strontium scandium indium oxide (Sr2Sc3InO8) [Cm, monoclinic], under biaxial strain of +2.25% in the (100) plane by r²SCAN+SOC => volume per atom 13 Å3/atom
RbSnAs [R3m] by HSE12 => calculated lowest direct band-gap energy E_dir 1.137 eV, directionally averaged hole effective mass (harmonic mean) 0.300 m_e
tin silicide (SnSi5) [I-4m2, tetragonal] by DFT (PBEsol) => E_form 0.1 eV/atom
AlMo4 [I4/m] by EAM (force field) => G_Hill 86.50 GPa, Young's modulus E in the Hill approximation 223.7 GPa, elastic constant C11 292.2 GPa, elastic constant C12 125.1 GPa, elastic constant C13 117.8 GPa, elastic constant C33 314.4 GPa
laitakarite (Bi4Se2S), at 3 GPa by HISS => electronic DOS in a window of about ±0.2 eV centered on the Fermi energy 0.055 states/eV per atom
Hf-W-Ni compound Hf2WNi [P4/mmm, tetragonal], lattice parameters set to Ti2WNi values by HSEsol => electronic DOS in a window of about ±0.2 eV centered on the Fermi energy 0.595 states/eV per atom, average Fermi velocity 4.733 10⁵ m/s
strontium silicide (SrSi) [R-3m, rhombohedral] by BEEF-vdW => electronic DOS in a window of about ±0.2 eV centered on the Fermi energy 0.635 states/eV per atom, average Fermi velocity 4.655 10⁵ m/s
Ga3NAs2 [P3m1], at 3 GPa by DFT (PBEsol) => electronic DOS in a window of about ±0.2 eV centered on the Fermi energy 0.093 states/eV per atom, polarization-averaged intraband plasma energy 1.694 eV, unscreened plasma energy in the basal plane 1.880 eV, intraband plasma frequency ωp (E ∥ c) 1.244 eV, directionally averaged resistivity–mean free path product 82.04 10⁻¹⁶ Ω m², (ρλ)_ab 68.12 10⁻¹⁶ Ω m²
SnSiSe3 [R-3, rhombohedral] by DFT-LDA => G_Hill 19.66 GPa, Young's modulus E in the Hill approximation 51.23 GPa, elastic constant C11 98.91 GPa, elastic constant C12 53.11 GPa, elastic constant C13 31.04 GPa, elastic constant C33 35.73 GPa
ordered Cs0.5K0.5Li2As0.5P0.5 [Pmm2, orthorhombic] by PBEsol+D3(BJ) => lowest zone-centre optic mode frequency (negative when imaginary) 55.90 1/cm
Nb-Rh-Al compound NbRh3Al2 [P4/mmm, tetragonal], lattice parameters set to NbRh3Ga2 values by HSE06 hybrid DFT (remark: without LO-TO splitting) => highest-frequency Γ mode without LO–TO splitting 367 1/cm
NbWMo2 [F-43m] by DFT (PBEsol) => volume per atom 16 Å3/atom
orthorhombic perovskite KNbO3, under biaxial strain of -1.6% in the (010) plane by DFT-LDA => calculated lowest direct band-gap energy E_dir 2.938 eV
MgScCu4 [F-43m], +1% uniaxial strain along [111] by DFT (PBEsol) => lowest zone-centre optic mode frequency (negative when imaginary) 116.0 1/cm
Bi2SiO5 [Cmc21], -1.5% biaxial strain in the (100) plane, other dimensions held by r2SCAN meta-GGA => static relative permittivity 35 [measured: unstrained Bi2SiO5 (orthorhombic, Cmc21): static permittivity 30]
Li-Sc-Ni-Sn compound LiScNiSn [F-43m, cubic] by WC => me* 1.17 m_e
Mg5S3SeTe [Imm2], +6.75% shear strain between [100] and [010] by MS0 => strain energy 4.763 meV/atom, τ 0.896 GPa
silver titanium telluride (Ag4TiTe4) [I-42m, tetragonal] by HISS+SOC => Debye temperature ΘD from the average sound velocity 155.4 K
barium platinum silver nitride (Ba2PtAgN) [P4/mmm, tetragonal] by SevenNet-0 (machine-learned potential) => E_form -0.6 eV/atom
francium lead chloride (Fr2PbCl4) [I4/mmm, tetragonal] by DFT (PBEsol) => me* 0.31 m_e
PbSi7 [R3] by PET-OMAD-S (machine-learned potential) => bulk elastic modulus 66 GPa
Rb2ZrCl2Br4 [C2/m, monoclinic], ε_[010] = +2%, uniaxial by DFT (PBEsol) => volume per atom 32 Å3/atom
cadmium tin selenide (Cd3SnSe4) [I-42m, tetragonal], ε_[100] = +1%, uniaxial by DFT (PBEsol) (remark: without LO-TO splitting) => highest-frequency Γ mode without LO–TO splitting 176 1/cm
In2GaAl2Sb5 [I-4m2] by PET-MAD-S 1.6 (machine-learned potential) => E_form -0.2 eV/atom
Mg-Pd-Ga compound MgPd2Ga [P4/mmm, tetragonal] by HISS (remark: doubtful: it relaxed to a cell whose proportions differ from the given one's by over 8%) => electronic DOS in a window of about ±0.2 eV centered on the Fermi energy 0.266 states/eV per atom, average Fermi velocity 9.977 10⁵ m/s, G_Hill 39.36 GPa, Young's modulus E in the Hill approximation 107.4 GPa, elastic constant C11 210.3 GPa, elastic constant C12 68.89 GPa
InAlB2P4 [Pmm2] by GAM => volume per atom 17 Å3/atom
zinc zirconium nitride (ZnZr2N) [R-3m, rhombohedral] by MS-PBEl => electronic DOS in a window of about ±0.2 eV centered on the Fermi energy 0.516 states/eV per atom, average Fermi velocity 3.723 10⁵ m/s
Ga2SeTe2 [Cc, monoclinic] by r2SCAN meta-GGA => E_form -0.5 eV/atom
thallium vanadium fluoride (Tl2VF6) [Fm-3m, cubic], ε_[111] = -0.8%, uniaxial by DFT (PBEsol) (remark: without LO-TO splitting) => highest-frequency Γ mode without LO–TO splitting 580 1/cm
LaYPd2 [Pm] by LDA+U+SOC => electronic DOS in a window of about ±0.4 eV centered on the Fermi energy 0.685 states/eV per atom
Cs2SnClBr5 [I4mm, tetragonal] by DFT (PBEsol) (remark: without LO-TO splitting) => highest-frequency Γ mode without LO–TO splitting 269 1/cm
ordered Sr0.5Ca0.5ZnCl4 [I-4, tetragonal] by DFT (PBEsol) (remark: doubtful) => directionally averaged hole effective mass (harmonic mean) 1.508 m_e